When an O atom (bonded to 1 In, 1 Ga and 2 Zn at 1.80 to 2.15 Å) in amorphous In-Ga-Zn oxide (In:Ga:Zn = 5:1:6) (defect-free, quenched sample 2) is calculated with r²SCAN (remark: such values missed their lab check; a learned potential made the glass), the nuclear quadrupole coupling constant C_Q of ¹⁷O is 2.58 MHz and the asymmetry ηQ of the quadrupole coupling tensor is 0.81.